Simulation summary

At the mBEEF level, V3Ru [Fm-3m] shows an electronic density of states near the Fermi level (within about 0.2 eV) of 0.587 states/eV per atom and an average Fermi velocity of 4.848 10⁵ m/s.
At the DFT-HSE06 level, the (10-10) surface of VRu3 [P63/mmc] (9.3 Å film) shows an electronic density of states near the Fermi level (within about 0.2 eV) of 0.757 states/eV per atom.
At the MVS level, Au6Bi2Ge (10-10) [#164] (film thickness 10.1 Å) shows an electronic density of states near the Fermi level (within about 0.2 eV) of 0.332 states/eV per atom.
According to DFT-PBEsol, Al9NbTi2 (001) [#71] (film thickness 17.2 Å) has an electronic density of states near the Fermi level (within about 0.2 eV) of 0.489 states/eV per atom.
According to DFT-PBEsol, Pt3Ti2 (001) [#63] (film thickness 6.9 Å) has an electronic density of states near the Fermi level (within about 0.2 eV) of 0.680 states/eV per atom.
According to r2SCAN+D3(BJ), CuSc3Si2Zn3 (10-10) [#189] (film thickness 11.1 Å) has an electronic density of states near the Fermi level (within about 0.2 eV) of 0.487 states/eV per atom.
According to DFT-PBEsol, OSU (100) [#129] (film thickness 3.7 Å) (remark: doubtful) has an electronic density of states near the Fermi level (within about 0.2 eV) of 1.852 states/eV per atom and a spin polarisation in the vicinity of the Fermi level of 100 %.
According to vdW-DF-C09, Ag4MgPd5 [#123] has an electronic density of states near the Fermi level (within about 0.2 eV) of 0.271 states/eV per atom.
At the HSE06+D3(BJ) level, a two-dimensional (2D) nanosheet of SSe3SnTa [#6] (thickness of 4 layers) shows an electronic density of states near the Fermi level (within about 0.2 eV) of 0.320 states/eV per atom.
According to DFT (LDA), AsCo2PSr [#107] has an electronic density of states near the Fermi level (within about 0.2 eV) of 0.876 states/eV per atom, a spin polarisation in the vicinity of the Fermi level of 13.84 % and a largest local magnetic moment (spin contribution) of 0.170 Bohr magnetons.
At the DFT-HSE06 level, Al2GaMg2 (001) [#10] (film thickness 13.8 Å) shows an electronic density of states near the Fermi level (within about 0.2 eV) of 0.409 states/eV per atom.
At the DFT-r2SCAN level, Pd2Te3 [#166] shows an electronic density of states near the Fermi level (within about 0.2 eV) of 0.376 states/eV per atom.
According to DFT-PBEsol, the (10-11) surface of Ca4Se3 [R-3m] (7.1 Å film) (remark: doubtful) has an electronic density of states near the Fermi level (within about 0.2 eV) of 0.504 states/eV per atom.
At the PBEsol+SOC level, Fe2GeMn [#216] shows an electronic density of states near the Fermi level (within about 0.2 eV) of 1.139 states/eV per atom, a largest local magnetic moment (spin contribution) of 2.306 Bohr magnetons and a maximum on-site orbital magnetic moment (absolute value) of 0.051 Bohr magnetons.
At the r2SCAN+SOC level, AuCaZn3 (100) [#107] (film thickness 8.1 Å) shows an electronic density of states near the Fermi level (within about 0.2 eV) of 0.447 states/eV per atom.
At the HSE12 level, Sc4Zn (101) [#139] (film thickness 9.6 Å) shows an electronic density of states near the Fermi level (within about 0.2 eV) of 0.657 states/eV per atom.